Calculated properties

DFT (r2SCAN) gives CeMo2Si2C (P4/mmm) a g(E_F) of 0.48 per eV per atom.